Computed values

Compound & Space group & Case & measured & Theory & Remark & Result \\
\hline
Li2Sr3Al2ON4 & P21/c & - & - & DFT-HSE06 & - & computed band gap 3.42 eV \\
La7Rh6(21-30) surface & P63/m & - & - & DFT-r2SCAN & - & workfunction 2.60 eV \\
Zr2TaN3 & I4/mmm & - & - & DFT-r2SCAN & - & cell volume per atom 11.5 Å^3/atom \\
W3TeS5 & Cm & pair: S Te & - & a learned potential & - & lowest two-atom swap energy from a machine-learned potential (MLIP-relaxed cells, no DFT relaxation) -0.11 eV; machine-learned potential energy difference, lowest competing ordering minus the given structure, in cells relaxed by that potential and not by DFT (smallest cells, or any size if clearly below that structure) -1 meV atom⁻¹ \\
CsNbWN4 & R-3m & - & - & DFT-HSE06 & - & computed minimum vertical gap between the valence and conduction bands 2.81 eV \\
copper aluminum ditelluride & Pmc21 & - & - & a fit to the RPA's screening (on r2SCAN's bands) & - & inverse screening length 1.18 Å⁻¹ \\
Ba2UO5 & Pnma & - & - & DFT-r2SCAN & - & G-modulus 37 GPa; Young's modulus (Y) 93 GPa \\
Sc2WO6 & P321 & - & - & DFT-r2SCAN & - & bulk modulus K 172 GPa \\
CaSn2Te3 & P4/mmm & - & - & DFT-r2SCAN & - & magnetic moment per atom 0.00 μB/atom \\
cubic strontium zirconate & Pm-3m & - & density = 5.48 g/cm³ (cubic, theoretical density) & DFT-r2SCAN & - & mass density 5.28 g/cm3; energy above the convex hull of competing phases 51 meV atom⁻¹; cohesive energy 6.73 eV/atom \\
SrLa2GeTe2 & P-3m1 & - & - & r2SCAN+rVV10 & - & G-modulus 31 GPa; Young's modulus (Y) 77 GPa \\
BiScO4 & P2/c & - & - & DFT-r2SCAN & - & mass density 6.97 g/cm3; energy above the convex hull of competing phases 23 meV atom⁻¹; cohesive energy 5.08 eV/atom \\
Ag2FeO4 & Fd-3m & - & - & DFT-r2SCAN & - & heat of formation -0.63 eV/atom \\
Ga4Ti7O16(10-17) surface & R-3m & - & - & DFT-r2SCAN & - & workfunction 4.68 eV \\
Ca7Mn8AsTe8O48 & P1 & - & - & r2SCAN+U & - & mass density 4.81 g/cm3 \\
W2Re(1 1 -2) surface & C2/m & - & - & DFT-r2SCAN & - & E_surf 3.43 J/m2 \\
Ni2PtGa3(0 4 1) surface & Cmmm & spin-restricted & - & DFT-r2SCAN & - & workfunction 4.69 eV \\
LuY2AlO6 & P21/c & - & - & an estimate of Ce³⁺'s light (r2SCAN+U ΔSCF and a learned potential's force constants, scaled to measurement) & - & predicted energy of the 5d–4f luminescence of Ce³⁺ 3.12 eV \\
NbV2O6(1 0 0) surface & P21 & - & - & DFT-r2SCAN & - & E_surf 1.04 J/m2 \\
Tb2MgS4 & Fd-3m & - & - & DFT-HSE06 & 4f levels left out & computed minimum vertical gap between the valence and conduction bands 2.65 eV \\
BiSn4V15O48 & P1 & - & - & DFT-r2SCAN & - & magnetic moment per atom 0.00 μB/atom \\
PaZrC2 & R-3m & - & - & DFT-r2SCAN & - & heat of formation -0.77 eV/atom \\
Na4Ag2MnCl8 & P4/nmm & - & - & r2SCAN+rVV10 & - & mass density 3.20 g/cm3; energy above the convex hull of competing phases 6 meV atom⁻¹; cohesive energy 3.31 eV/atom \\
KNiO & Fmmm & (010) surface & - & RPBE & on (010), C next to Ni and O, O to K and Ni & DFT-RPBE energy of side-by-side CO2 dissociation products 0.86 eV \\
YBi2O6(1 0 2) surface & I4/mmm & - & - & r2SCAN+rVV10 & - & E_surf 0.90 J/m2 \\
KThCuPo3 & Cmcm & - & - & DFT-HSE06 & - & computed band gap 1.34 eV \\
La3GaSe6 & Cmc21 & - & - & r2SCAN+rVV10 & - & magnetic moment per atom 0.00 μB/atom \\
manganese uranate & Cmmm & - & - & DFT-r2SCAN & - & average surface energy γ_avg of the Wulff particle 0.76 J/m2; fractional area of the dominant set of symmetry-equivalent faces on the Wulff polyhedron 41 %; flatness of the Wulff construction 1.45; crystal elongation from the Wulff construction 1.06; sphericity of the equilibrium crystal shape 0.87; 5 nm particle formation energy -2.804 eV/atom \\
Li31MnO8SeCl15 & P2 & - & - & DFT-r2SCAN & - & bulk modulus K 43 GPa \\
PdAsO4 & P2/m & - & - & DFT-r2SCAN & - & computed minimum vertical gap between the valence and conduction bands 0.86 eV \\
Ni5Pt3(1 1 0) surface & Cmmm & - & - & DFT-r2SCAN & - & E_surf 2.23 J/m2 \\
CoNi2OsRhIr2Pt3 & P4mm & - & - & DFT-PBEsol & the magnetic order is undecided & magnetic moment per atom 0.30 μB/atom \\